First-principles data

Crystal	Case	Method	Remark	Result
a-InGaZnO4 (cooling rate 270 K/ps)	O atom (bonded to 2 Ga and 1 Zn; to 1 In, 2 Ga and 1 Zn without the defect; 2.64 Å from the defect) at interstitial H (charge -1; as a hydroxyl; nearest metals Ga at 2.5 Å, Ga at 2.6 Å, Zn at 2.6 Å, In at 2.7 Å and Ga at 2.8 Å)	LAK on r²SCAN geometries	such values missed their lab check; a learned potential made the glass; it may ionize in a larger cell; metals trap two of the electrons, and in HSE06 such forms are almost never as stable as charge +1; includes a lasting rearrangement of the glass	¹⁷O C_Q 3.06 MHz
interstitial F in amorphous Ga-Zn oxide (Ga:Zn = 2:1)	charge -1, as a fluoride ion, with F bonded to Ga at 1.99 Å, Zn at 2.07 Å, Zn at 2.40 Å	DFT (r2SCAN)	a learned potential made the glass	highest harmonic wavenumber of the defect with the host atoms frozen 396 cm^-1; QTAIM charge of that F atom -0.81 e
the reaction SiClCH2CHCH2* → SiCH2CHCH2* + Cl* on Si-terminated MnP-type RhSi(011) (axes b < a < c)	-	harmonic transition-state theory on optB88-vdW//rev-vdW-DF2	the same calculation in rev-vdW-DF2 missed its lab check on barriers	decadic logarithm of the forward rate coefficient in s⁻¹ at 200 °C 10.6; decadic logarithm of the forward rate coefficient in s⁻¹ at 300 °C 11.1; decadic logarithm of the forward rate coefficient in s⁻¹ at 400 °C 11.5; log10 of the reverse rate constant in s⁻¹ at 300 °C, per site at unit coverages 8.9
bare Cu(111)	reaction EtSH → SEt* + H* (by S-H scission; EtSH = ethanethiol), 0.88 nm² cell	rev-vdW-DF2//r²SCAN+rVV10	r2SCAN+rVV10 missed its lab check on barriers	ΔE‡ (from the adsorbed state) 0.45 eV; saddle-point energy relative to the isolated reactants -0.29 eV
diamond (carbon)	substitutional Cl dopant, charge -1, spin 1, about C2v symmetry, nucleus: Cl with 4 C at 1.73 to 2.08 Å, part of the defect, 2.08 Å from the atom with the most spin	PBEsol on HSE06 geometries	-	³⁵Cl quadrupole coupling constant -50.3 MHz; net unpaired spin inside the atomic Voronoi polyhedron 0.362 electrons
reaction Sc(N(CH3)2)3(g) + 3 Al(CH3)3(g) → Al3Sc(s) + 3 CH3NCH2(g) + 3 C2H6(g) + 3 CH4(g)	-	RPBE//rev-vdW-DF2	this method missed its lab check, putting depositions too far uphill	ΔE_elec of reaction -1.57 eV; Gibbs free energy change at 200 °C for gaseous reactants and products each at 1 bar -3.73 eV; Gibbs free energy change at 300 °C for gaseous reactants and products each at 1 bar -4.18 eV; Gibbs free energy change at 400 °C for gaseous reactants and products each at 1 bar -4.61 eV
H-terminated AlN(0001)	reaction GaCH3(g) + H* → GaH(CH3)* (insertion in a surface bond) at a surface Al atom, H adatoms at 0.75 per surface atom, 1.00 nm² cell	r²SCAN+rVV10	not checked against measurements; other bonds change too	energy of the product relative to the separated reactants -2.88 eV
CH3(ads) → CH2(ads) + H(ads) on NiSi(010) (Ni/Si termination, b < a < c)	-	rev-vdW-DF2	not checked against measurements	reaction energy with each species adsorbed separately -0.01 eV
the reaction Ti(HI)NI* → TiNI* + HI* on N/Ti-terminated TiN(100)	-	rev-vdW-DF2	this method missed its lab check; the top lies below the separated reactants or products	activation barrier relative to the adsorbed reactant 0.40 eV
hydroxylated wurtzite ZnO(0001) with 5.6 bridging OH per nm², after adsorbing 5.5 HCl per nm²	surface area of 1.08 nm² per cell	r²SCAN+rVV10	a rebuilt layer, which a real surface needn't reach; the polar slab has an unscreened field	broken backbonds per supercell 12
gas-phase dissociative electron attachment e⁻ + Li(Me-amd) → Li + Me-amd⁻	Me-amd: N,N'-dimethylacetamidinato	B2GP-PLYP-D3(BJ)//ωB97X-D3(BJ)	not checked against measurements	0 K thermochemical threshold energy 2.06 eV
Mo(cyclo[CCHCHCHCH])Cp adsorbed on Mo(321)	-	rev-vdW-DF2	-	total net Bader charge summed over the adsorbate atoms -0.90 e; adsorbate-induced work function change, one adsorbate per 1.67 nm² -0.55 eV; upper end of the adsorbate's harmonic vibrational spectrum 3148 cm^-1
splitting of surface-bound CH3CH into surface-bound CH3C and one hydrogen adatom on the (001) face of beta-Mo2N terminated by molybdenum and nitrogen	-	r²SCAN+rVV10//rev-vdW-DF2	the same calculation in rev-vdW-DF2 missed its lab check	activation barrier relative to the adsorbed reactant 0.03 eV
substitutional aluminum (Al_Zn) with additional hydrogen near the a-Al2O3/a-InGaZn4O7 heterointerface	z = 2.3 Å into amorphous InGaZn4O7, with z = 0 at interface 1	hybrid DFT (HSE06)	one site in one model; not checked against measurements	H dissociation energy to interstitial H 6.9 Å into a-InGaZn4O7, E_F at the VBM of a-InGaZn4O7 -0.40 eV; E_B, positive when bound, relative to interstitial H 6.9 Å deep in amorphous InGaZn4O7, E_F at the centre of the amorphous InGaZn4O7 gap -0.40 eV; E_b (positive if bound) vs. interstitial H 6.9 Å into amorphous InGaZn4O7, E_F at the conduction band minimum of amorphous InGaZn4O7 -0.40 eV
clean W(110)	reaction MoO2Cl2 → MoO2Cl* + Cl* at a full inhibitor layer of 3-hexyne (bound by hexyne → C6H9* + ½ H2; 3.4 per nm²), less one molecule per cell,, A = 1.48 nm² per cell	r²SCAN+rVV10	not checked against measurements; an unconfirmed saddle	saddle-point energy relative to the isolated reactants -4.43 eV; ΔE‡ (from the adsorbed state) 0.36 eV
pristine α-Al2O3(0001)	C atom (in C2H5; bonded to 2 H and C, and to Al of the surface; one of 2 alike) of reacted AlEt3 (split into C2H5Al (on O) and 2 × C2H5 (on Al)), surface coverage 0.73 nm⁻²	r²SCAN ΔSCF on r²SCAN+rVV10 geometries	its lab check passed, but had no case like this; other products may be lower	C 1s core-level binding energy (CLBE, from the surface's pre-adsorption vacuum level, aligned to one measured peak) 287.55 eV
gas-phase ion-pair formation e⁻ + GaMe3(OMe2) → GaMe2(OMe2)⁺ + CH3⁻ + e⁻	-	B2GP-PLYP-D3(BJ)//ωB97X-D3(BJ)	not checked against measurements	0 K thermochemical threshold energy 8.13 eV
the reaction Ni(Cp)* + H* → Ni* + CpH* on Al/Ni-terminated NiAl(110)	-	r²SCAN+rVV10//rev-vdW-DF2	the same calculation in rev-vdW-DF2 missed its lab check; the saddle is only one stage's, and another may be higher; DFT didn't follow the whole path	transition-state energy relative to the separately adsorbed reactants 2.86 eV
gas-phase negative ion formation via e⁻ + OsF3 → OsF2 + F⁻	-	CCSD(T)//ωB97X-D3(BJ)	not checked against measurements	0 K thermochemical threshold energy 0.35 eV
Al(CH3CH(CH2)CH3)2(Me-amd) adsorbed on Al-terminated θ-CuAl2(001)	Me-amd: N,N'-dimethylacetamidinate	RPBE//rev-vdW-DF2	the same calculation in rev-vdW-DF2 missed its lab check	adsorption energy (negative values indicate binding) 0.12 eV; formation energy relative to Al(s), CH4(g), NH3(g) and H2(g) 10.95 eV
m-zirconium dioxide	pair made of a C substitutional on O and an O vacancy defect, charge 0, on the O site with 3 Zr at 2.05 to 2.16 Å and the O site with 4 Zr at 2.15 to 2.27 Å, atom: Zr with 5 O at 2.07 to 2.32 Å and 1 C at 2.09 Å, 2.1 Å from the defect	DFT (r2SCAN)	-	Zr Bader charge q (ground state) 2.44 e; Δq_Bader(Zr) relative to the pristine bulk -0.22 e
InMe3 adsorbed on chlorinated monoclinic HfO2(-111), with 2.3 terminal Cl and 6.9 bridging Cl per nm²	molecularly adsorbed at 0.76 per nm²	rev-vdW-DF2//r²SCAN+rVV10	not checked against measurements; at best metastable, as a reacted form is lower in r2SCAN+rVV10	E_ads (negative for stable adsorption) -0.48 eV
a-SiOₓ, x = 1.5, with a single In interstitial	q = +1, ensemble mean over amorphous models, lowest-energy site in each	DFT (r2SCAN)	the glass is a bond-switching model	total spin magnetic moment 0 μ_B
adsorbed Al(CH3)3 on Ni(111)	-	r²SCAN+rVV10//rev-vdW-DF2	the same calculation in rev-vdW-DF2 missed its lab check on binding energies; some starts fell apart, so it may be short-lived	harmonic Gibbs free energy of adsorption at 10 Pa and 200 °C -0.38 eV; harmonic Gibbs free energy of adsorption at 10 Pa and 300 °C -0.11 eV; harmonic Gibbs free energy of adsorption at 10 Pa and 400 °C 0.16 eV
one Ag atom on substrate-free graphene with a V_6 hole (one C6 ring removed) and one H attached to each of its 6 rim atoms	-	rev-vdW-DF2 on r²SCAN+rVV10 geometries	the same calculation in r2SCAN+rVV10 missed its lab check	E_b at the lowest-energy site, relative to the free atom (positive = bound) 0.31 eV; transition-state energy relative to the isolated atom, for passage through the sheet 1.01 eV; energy of the lowest-energy site referenced to the adatom on the pristine sheet -0.14 eV; ΔE_TS for passing through the sheet (ref. adatom on pristine sheet) 1.18 eV
tricarbonyl(2,3-dimethylbutadiene)ruthenium adsorbed on 4H-SiC(0001), with one OH on each top Si atom	molecularly adsorbed at 1.02 per nm²	r²SCAN+rVV10	an idealized termination	surface deformation energy 0.03 eV; ΔE_def of the adsorbate 0.01 eV; ΔE_int of the deformed adsorbate and slab -0.65 eV; nonlocal correlation contribution to the adsorption energy (dispersion) -0.47 eV
O at an asymmetric GB (misorientation angle 22°, planes (10 -9 -1 7)/(5 -11 6 7)) in Ru (hcp)	most stable arrangement found, 6.75 solute atoms per nm²	PBEsol + Landauer transport	the same calculation in r2SCAN missed its lab check on pure metals' clean boundaries	increase in resistance-area product over the clean boundary 0.235 fΩ m²; specific resistance (resistance × area) 0.903 fΩ m²; mean electron reflection probability for incidence from the (10 -9 -1 7) grain 58.3 %; mean electron reflection probability for incidence from the (5 -11 6 7) grain 59.3 %; G/A (Landauer) 0.6513 ×10¹⁵ S/m²
HF/Si(100) adsorption system, bare p(2×2) substrate with buckled dimers	molecularly adsorbed at 0.85 per nm²	RPA+rSE@PBEsol//r²SCAN+rVV10	not checked against measurements; at best metastable, as a reacted form is lower in r2SCAN+rVV10	E_ads (negative for stable adsorption) -0.31 eV
Ir(111), with a quarter layer of O in fcc hollows (2×2)	surface Ir atom (bonded to 9 Ir, and to F of the adsorbate; 1.3 Å below the adsorbate-free surface's top heavy atom) beside intact adsorbed hexafluorobutadiene, coverage 0.98 per nm²	RPBE ΔSCF on r²SCAN+rVV10 geometries	its lab check passed, but had no case like this; at best metastable, as a reacted form is lower; a bond of the surface opens	BE(Ir 4f7/2) relative to the Fermi edge with single-line experimental calibration 60.56 eV; ΔBE(Ir 4f7/2) vs. the substrate peak -0.25 eV
a free-standing (001) film of 5 cation layers cut from α-PbO2-type (Pbcn) TiO2	indexed on a 4.5 × 5.5 × 4.9 Å cell, bare	LDA on r²SCAN+rVV10 geometries	not checked against measurements	surface energy (mean of both faces) 1.47 J/m2; absolute value of the vacuum-level discontinuity across the film 0.00 eV
gas-phase negative ion formation via e⁻ + VCl3I → VCl3 + I⁻	-	B2GP-PLYP-D3(BJ)//ωB97X-D3(BJ)	not checked against measurements	0 K thermochemical threshold energy -0.75 eV
α-cristobalite SiO2(101) with 4.9 single silanols per nm²	surface O atom (bonded to H and Si, and to Hf of the adsorbate; level with the adsorbate-free surface's top heavy atom) beside the adsorbed product of the step O-HfCl3* + MeOH → O-HfCl2(OMe)* + HCl (earlier: HfCl4 binds at O-H and loses Cl as HCl), coverage 0.61 per nm²	r²SCAN ΔSCF on r²SCAN+rVV10 geometries	its lab check passed, but had no case like this; the product may have lower forms	O 1s core-level binding energy (CLBE, from the surface's pre-adsorption vacuum level, aligned to one measured peak) 539.38 eV; ΔBE(O 1s) vs. the substrate peak 1.41 eV; initial-state contribution to the O 1s core-level shift relative to the substrate peak 1.24 eV; O 1s final-state shift vs. the substrate line 0.17 eV